First-principles data

Q: What does HSE06 hybrid DFT give for B on Ge's site next to interstitial F in zinc-blende SiGe [F-43m] (an ordered alloy, charge -1, spin 1/2, about Cs symmetry, nucleus: Ge with 4 Si at 2.40 to 2.41 Å, 3.25 Å from the atom with the most spin) (remark: this charge is never the stable one; probably depends on the cell's size; the isotropic part lacks core polarization)?
A: The germanium-73 hyperfine tensor eigenvalue closest to zero is -21.6 MHz, the ⁷³Ge A-tensor principal component (second largest in magnitude) is -23.0 MHz and the ⁷³Ge A-tensor eigenvalue of largest magnitude is -23.3 MHz.

Task: estimate the HSE06 hybrid DFT result for the Ge–Sc complex (Ge_Al–Sc_Al) in wurtzite aluminum nitride (charge 0, spin 1/2, about C1 symmetry, nucleus: Ge with 4 N at 1.89 to 1.97 Å, part of the defect and with the most spin) (remark: this charge is never the stable one; the isotropic part lacks core polarization).
Answer: germanium-73 hyperfine tensor eigenvalue closest to zero -141 MHz, ⁷³Ge A-tensor principal component (second largest in magnitude) -142 MHz and ⁷³Ge A-tensor eigenvalue of largest magnitude -171 MHz

Q: What does HSE06 hybrid DFT give for interstitial Co (Co_i) in diamond-cubic germanium (at the measured lattice, charge +1, spin 1, about Td symmetry, nucleus: Ge with 4 Ge at 2.45 Å, 4.69 Å from the atom with the most spin, mean of 12 alike) (remark: the isotropic part lacks core polarization)?
A: The germanium-73 hyperfine tensor eigenvalue closest to zero is -1.68 MHz, the ⁷³Ge A-tensor principal component (second largest in magnitude) is -1.70 MHz and the ⁷³Ge A-tensor eigenvalue of largest magnitude is -2.19 MHz.